According to r²SCAN, with independent particles, TaCrB4 (P6/mmm) has a film extinction coefficient at 365 nm of 2.50 and a thin-film refractive index (n) at λ = 365 nm of 2.45.